Calculated properties

We ran HSE06-D3(BJ)//r²SCAN+rVV10 with a ωB97M-V cluster correction on the reaction Sn-O-H* + Zr(NMe2)4 → Sn-O-Zr(NMe2)3* + HNMe2 (next cycle's ligand exchange; following O-H* + SnCl4 → O-SnCl3* + HCl and then O-SnCl3* + H2O → O-SnCl2(OH)* + HCl and then O-SnCl2(OH)* + H2O → O-SnCl(OH)2* + HCl and then O-SnCl(OH)2* + H2O → O-Sn(OH)3* + HCl; the grafted Sn is bonded to one O and one OH of the surface) on (101) face of α-cristobalite (SiO<sub>2</sub>) bearing 4.9 single silanols (≡Si–OH) per square nanometre (in-plane supercell area of 1.63 nm²) (remark: r2SCAN+rVV10 missed its lab check on barriers; no saddle was found; the barrier from the intact adsorbed state is unknown; the starting surface has a lower form) and found that its overall barrier (largest rise from any state to a later one, desorption included) is 1.28 eV.
We ran LAK on r²SCAN geometries on boron-doped R3m InGaZnO<sub>4</sub> with a dopant concentration of 3.1×10²¹ cm⁻³ (25% of the zinc sites) (layered Ga/Zn ordering, periodically repeated neutral impurities of C<sub>s</sub> symmetry, r2SCAN lattice of the pure host crystal, spin-orbit coupling not included) (remark: not checked against measurements; the host is distorted throughout the cell; another form is close in energy, and other methods may prefer it) and found that its shift of the conduction band edge on doping (aligned at the host's cores) is -0.117 eV, its spectral weight kept by the conduction band edge is 93 % and its share of the conduction band edge on B is 1.0 %.
We ran DD-PBE0 on HSE06 geometries on an Y-on-La substitution next to a Hf-on-La substitution in A-type La<sub>2</sub>O<sub>3</sub> (charge 0, spin 1/2, about C1 symmetry, nucleus: La with 7 O at 2.34 to 2.75 Å, 3.85 Å from the atom with the most spin) (remark: the isotropic part lacks core polarization) and found that its isotropic ¹³⁹La hyperfine coupling a is 20.9 MHz and its axial ¹³⁹La hyperfine coupling b (A∥ = a + 2b) is -0.42 MHz.
When the surface reaction CF<sub>2</sub>O_ads → CFO_ads + F_ads on single-crystal Rh(100) is calculated with harmonic transition-state theory on r²SCAN+rVV10//rev-vdW-DF2 (remark: the same calculation in rev-vdW-DF2 missed its lab check on barriers), the log10 of the forward rate constant in s⁻¹ (200 °C) is 11.8, the log10 of the forward rate constant in s⁻¹ (300 °C) is 12.0, the log10 of the forward rate constant in s⁻¹ (400 °C) is 12.2, the log10 of the backward rate constant in s⁻¹ (300 °C, per site at unit coverages) is 2.7 and the log10 of the reaction probability per collision from the gas (300 °C) is 0.0.
We ran rev-vdW-DF2 on the reaction CoCl2* → CoCl* + Cl* on Co/Si-terminated CoSi(100) precovered with 6.8 CH3 per nm² (1.17 nm² cell) (remark: the barrier may be too high, as the path starts above the reactants' lowest state; the layer rearranges into a higher form than its reference, and a lower one may exist) and found that its Co-Cl distance in the transition state (breaking bond) is 2.96 Å, its magnitude of the transition state's imaginary frequency (rigid slab) is 72 cm-1, its net Bader charge on the adsorbate in the transition state is -0.89 e and its zero-point correction to the forward barrier is -0.03 eV.
When a missing N atom next to a P-on-N substitution in GaN (charge +1, C1 symmetry, local vibrational mode: the 3rd highest of 3, mainly a stretch of Ga-P, in a phonon gap) is calculated with RPBE at r²SCAN's lattice (remark: its lab check passed, but had no case like this), the harmonic wavenumber is 444 cm-1.
When the transition state of the gas-phase ligand exchange InF3 + GeH4 → InHF2 + GeH3F (singlet path) is calculated with ωB97X-D3(BJ), the In-F distance (breaking bond) is 2.09 Å, the In-F Mayer bond order (breaking bond) is 0.42, the Ge-H distance (breaking bond) is 1.87 Å, the Ge-H Mayer bond order (breaking bond) is 0.40, the In-H distance (forming bond) is 1.81 Å and the In-H Mayer bond order (forming bond) is 0.54.
When H transfer to the surface, AlH<sub>2</sub>(N(CH<sub>3</sub>)<sub>3</sub>)* → AlH(N(CH<sub>3</sub>)<sub>3</sub>)* + H*, on Pt(111) is calculated with harmonic transition-state theory on optB88-vdW//rev-vdW-DF2 (remark: the same calculation in rev-vdW-DF2 missed its lab check on barriers; a pose with a barely broken bond is lower; the path may rise further; only an estimate, as no saddle converged), the log10 of the forward rate constant in s⁻¹ (200 °C) is 10.4, the log10 of the forward rate constant in s⁻¹ (300 °C) is 10.7, the log10 of the forward rate constant in s⁻¹ (400 °C) is 11.0 and the log10 of the backward rate constant in s⁻¹ (300 °C, per site at unit coverages) is -16.5.
When an O atom (bonded to 1 In and 3 Zn at 1.98 to 2.14 Å) in amorphous In-Ga-Zn oxide (In:Ga:Zn = 2:1:3) (defect-free, quenched sample 6) is calculated with r²SCAN with semicore states (remark: such values missed their lab check; a learned potential made the glass), the quadrupole coupling C_Q of ¹⁷O is 2.27 MHz.
We ran r²SCAN+rVV10 on one Ca atom on free-standing monolayer 1H-MoSe2 with two neighbouring empty Se columns (where it lands) (remark: this method missed its lab check) and found that its distance from the sheet's mid-plane is 2.69 Å.
When a Gd-on-Zn substitution in tetragonal ordered Mg<sub>0.5</sub>Zn<sub>0.5</sub>Se (P-4m2) (alloy with an ordered atomic arrangement) is calculated with HSE06 + a hydrogenic model with r²SCAN's band mass (remark: the host's gap may be too narrow; this method missed its lab check; 4f levels left out), the transition level above valence band (+1/0) is 2.90 eV and the transition level below conduction band (+1/0) is 0.04 eV.
We ran HSE06 (partly with r²SCAN force constants) + T-matrix on an O-on-C substitution in β-SiC (in the q = +2 charge state) (remark: not checked against measurements; the defect's scattering is probably a little low; a charged defect's resonance can depend on the cell's size) and found that its lowest resonant phonon-scattering frequency (sharp or broad, from the scattering phase shifts) is 6.3 THz.
When ZrS2 (P-3m1) (1T polytype, in shear on (0001) along [2-1-10], other stresses relaxed) is calculated with r²SCAN+rVV10 (remark: the indices depend on the axes' setting, which may be turned 180° about c from the usual one), the strain normal to the plane (at 9.6% shear strain) is 1.4 %, the strain normal to the plane (at 10.5% shear strain) is 1.6 % and the strain normal to the plane (at 14% shear strain) is 2.2 %.
We ran HSE06 on H interstitial near the m-ZrO<sub>2</sub>(001)/a-SiO<sub>2</sub> interface (0.7 Å inside a-SiO<sub>2</sub> from interface 1, coordinated by 1 O (q = +1) or 1 Si (q = -1)) (remark: one site in one model; its depth differs with its charge) and found that its net spin moment (charge state +1) is 0.00 μB, its length of the H atom's shortest bond, to O (charge state +1) is 0.962 Å and its intrinsic atomic orbital (IAO) charge of the H atom (charge state +1) is 0.41 e.
When Ti(CH<sub>3</sub>NCH<sub>2</sub>)(N(CH<sub>3</sub>)<sub>2</sub>) on the Si/Ti-terminated Ti<sub>5</sub>Si<sub>3</sub>(0001) surface is calculated with optB88-vdW//rev-vdW-DF2 (remark: the same calculation in rev-vdW-DF2 missed its lab check; the program warned about an electronic state), the formation energy (against Ti(s), CH4(g), NH3(g) and H2(g)) is 0.02 eV.
We ran PBEsol on P hopping between interstitial positions in C-type Sc<sub>2</sub>O<sub>3</sub> (path: the lowest for long-range travel, charge -1) (remark: not checked against measurements) and found that its migration barrier is 1.19 eV.
When a Mg-on-B substitution next to a Mg-on-B substitution in c-BN (charge -1, spin 1/2, about C2v symmetry, nucleus: N with 4 B at 1.54 to 1.58 Å, 2.37 Å from the atom with the most spin, mean of 4 alike) is calculated with PBEsol on HSE06 geometries, the isotropic ¹⁴N hyperfine coupling a is 2.46 MHz, the axial ¹⁴N hyperfine coupling b (A∥ = a + 2b) is 2.08 MHz, the quadrupole coupling eQVzz/h of ¹⁴N is 0.42 MHz and the net spin on the atom (in its Voronoi cell) is 0.032 electrons.
When the reaction GeH4(g) → GeH3* + H* (dissociative adsorption; GeH3 goes to the N atom and H to the In atom) at two bonded surface atoms (bare In and bare N) on clean InN(11-20) surface (A = 1.40 nm² per surface cell) is calculated with ωB97M-V//r²SCAN+rVV10 (remark: not checked against measurements), the adsorption energy before reaction (negative if bound) is -0.54 eV and the reaction energy (from the separated reactants to the product) is -1.71 eV.
We ran r²SCAN on HSE06 geometries on a Nb-on-Zr substitution in baddeleyite (ZrO<sub>2</sub>) (charge 0, spin 1/2, about C1 symmetry, nucleus: O with 2 Zr at 2.07 to 2.08 Å and 1 Nb at 2.08 Å, 2.08 Å from the atom with the most spin) (remark: in a test radical the isotropic part was over 25% off the all-electron value) and found that its isotropic ¹⁷O hyperfine coupling a is 0.65 MHz and its axial ¹⁷O hyperfine coupling b (A∥ = a + 2b) is -1.76 MHz.
We ran rev-vdW-DF2 on the band of the antisymmetric N-H stretch of hydrogen-bonded NH2 bonded to Si (one mode per cell) at the reacting site after the step N-H* + Hf(NMe2)4 → N-Hf(NMe2)3* + HNMe2 on a-Si<sub>3</sub>N<sub>4</sub> with NH<sub>2</sub> and NH surface densities of 4.3 and 4.3 nm⁻² (in-plane cell area of 1.2 nm²) (remark: not checked against measurements; one small patch, and a learned potential made the glass; the product may have lower forms) and found that its infrared intensity (per cell, field normal to the surface) is 0.8 km/mol.
We ran rev-vdW-DF2 on H loss from SiH<sub>2</sub>I<sub>2</sub>* to give SiHI<sub>2</sub>* and H* on the Si-terminated (110) facet of Mo<sub>3</sub>Si already carrying 17.0 O adatoms per nm² (in-plane cell area 1.35 nm²) (remark: this method missed its lab check on clean surfaces' barriers; the layer has a lower arrangement that the search missed; the barrier may be too high, as the path starts above the reactants' lowest state; the saddle has no imaginary mode on a rigid slab; the surface itself rearranges; counts from the reactant's rearranged layer; the top may be too high, as its layer is in a higher form than the reactant's; the search may have missed a lower arrangement of the layer; may include a further rebuilding of the surface; any barrier to entering the layer is left out; the saddle is mainly another motion than the bond's breaking) and found that its energy of the transition state relative to the gas-phase reactant is 0.06 eV.
When single Bi atom on freestanding pristine monolayer 1T-ZrS<sub>2</sub> is calculated with RPBE on r²SCAN+rVV10 geometries (remark: not checked against measurements; may not be converged), the barrier to pass through the sheet from its deepest site is 3.05 eV.
We ran HSE06 (relaxed in HSE06) on H at an interstitial site in amorphous In-Sn oxide (In:Sn = 9:1 at. ratio) (site-averaged, Fermi level at the conduction band minimum (n-type limit), ½H<sub>2</sub> reference) (remark: a learned potential made the glass; not checked against measurements; some of its traps are shallow in r2SCAN, and may ionise in a larger cell) and found that its formation energy (charge -1) is 1.34 eV.
We ran r2SCAN on the recoil ejection of N from the surface of bare TiN(111), ending in Ti (N knocked outward at 0° to the surface normal, starting 1.14 Å below the highest atom, 6 N-Ti bonds to the substrate, 0.93 nm² supercell at 0 K) and found that its mean length of its N-Ti bonds to the surface (before the kick) is 2.09 Å, its Bader charge of the kicked N (before the kick) is -1.87 e and its mean Bader charge of the Ti bonded to it (before the kick) is 1.38 e.